Calculated properties

MgZrTiO5 in Cmc21 was studied in DFT-LDA, where its formation energy per atom equals -3.50 eV atom⁻¹.
Ba2Zn2AsSbF2 in P4mm (-0.5% uniaxial strain along [100]) was studied in GGA-PBEsol, where its calculated electronic band gap equals 0.00 eV.